DFT results

Compound  System  Functional  Remark  Change in transition-state energy from the clean surface, with both energies relative to the gas [eV]
Rh(hfac)(CO)$_{2}$(ads) → Rh(CF$_{3}$C(O)CC(CF$_{3}$)O)(CO)$_{2}$(ads) + H(ads) on Rh(211) bearing 5.6 O atoms per square nanometre  1.78 nm² cell, hfac: hexafluoroacetylacetonate  optB88-vdW//rev-vdW-DF2  the same calculation in rev-vdW-DF2 missed its lab check on clean surfaces' barriers; it binds differently on the clean surface  1.90
the reaction SiH(CH3)3* → Si(CH3)3* + H* on Ru(0001) precovered with 9.8 O per nm²  1.02 nm² cell  r²SCAN+rVV10//rev-vdW-DF2  the same calculation in rev-vdW-DF2 missed its lab check on clean surfaces' barriers; the clean surface's value is doubtful; it binds differently on the clean surface  -0.88
the reaction Ir(MeCp)(cod)* → Ir(cyclo[C(CH2)CHCHCHCH])(cod)* + H* on Ir(211) precovered with 7.7 O per nm²  1.82 nm² cell, cod: 1,5-cyclooctadiene  rev-vdW-DF2  this method missed its lab check on clean surfaces' barriers; it binds differently on the clean surface  2.58
*MoOCl$_{4}$ → *MoCl$_{4}$ + *O on Mo(321) predosed with chlorine to 7.2 atoms nm⁻²  cell cross-section 1.11 nm^2  rev-vdW-DF2  this method missed its lab check on clean surfaces' barriers; the layer rearranges into a higher form than its reference, and a lower one may exist; the clean surface's value is doubtful; further bonds break past the saddle  3.73